Calculated properties

Crystal & Symmetry & Case & Theory & Unrelaxed formation energy [eV] & Change of net moment [μB] \\
\hline
Sc2GaN & R-3m & neutral N vacancy, N-rich & r²SCAN & 5.13 & 0.0 \\